Crystal	Space group	Theory	Remark	ω_max(Γ) [1/cm]
MgZr	R-3m	LDA	without LO-TO splitting	238
GeSi6C6Sn	R3m	GGA-PBE	without LO-TO splitting	855